Calculated properties

* Mo2SeTe3 (Pm): PBE+D3(BJ) average interlayer distance d 13.04 Å